Cu1 Sn1 Zr1 [P63mc]; WC; DOS near E_F (about ±0.2 eV) 0.399 states/eV per atom
TaZrC [P31m]; vdW-DF-cx; DOS near E_F (about ±0.2 eV) 0.691 states/eV per atom